Simulation summary

formula	system	functional	remark	O contribution to the conduction band minimum [%]	energy of the minority-spin conduction band edge relative to the majority-spin edge [eV]
AlSb:O (F-43m, [O] = 1.1×10²¹ cm⁻³, 6.25% of the Sb sublattice)	neutral dopant array, unrelaxed cell (undoped r2SCAN+rVV10 lattice), site symmetry 3m, SOC off	TASK on r2SCAN geometries	not checked against measurements	0.7	0.102